Q: What does HSE06 give for Cs3AgAuI in #15?
A: The mean distance from Au to its 6 nearest neighbours is 3.802 Å and the mean distance from Ag to its 6 nearest neighbours is 3.893 Å.

Q: What does r2SCAN give for Ni4CoAu2In3 in #6?
A: The mean distance from Au to its 6 nearest neighbours is 2.634 Å and the mean distance from Co to its 6 nearest neighbours is 2.674 Å.

Q: What does HSE06 give for Cs3Au2I in #15?
A: The mean distance from Au to its 6 nearest neighbours is 3.774 Å.

Task: estimate the HSE06 result for Cs6AgAu3I2 in #5.
Answer: mean distance from Au to its 6 nearest neighbours 3.785 Å and mean distance from Ag to its 6 nearest neighbours 3.881 Å